crystal; symmetry; case; theory; result
SnWTe4; P-6m2; Bi-on-Sn substitution (Bi_{Sn}), 1 in 4; rev-vdW-DF2; "lattice constant a 3.583 Å; lattice parameter c 15.09 Å; average distance from the dopant site to its 6 nearest neighbors 3.167 Å; volume change per atom 0.159 %"
(11-20)-oriented LuGaO3 surface; R3c; 8.1 Å film; DFT-PBE; surface formation energy 1.03 J/m²